According to DFT-r2SCAN, V_Mo at C11b MoSi$_2$(101) surfaces terminated by Si (bulk-terminated, minimum-surface-energy termination) (remark: not checked against measurements; its lowest form is Si vacancy plus Si on Mo's site; a lower path may exist; may depend on the cell's size; may not be converged with the cell's size; uses lower magnetic states in which it wasn't relaxed; this ideal face wouldn't be stable in equilibrium) has a hTST prefactor for jumps in the [010] direction of 49 THz and a magnitude of the imaginary frequency at the saddle point, along [010] of 1.8 THz.